Compound, Space group, Functional, Remark, "Energy of mixing ΔE_mix (reference states: In3Ga and Cu3Ga, both in space group Pm-3m) [meV per atom]"
ordered In0.5Ga0.5Cu, No. 123, LDA, doubtful: it includes the strain energy of another functional's geometry, 152.6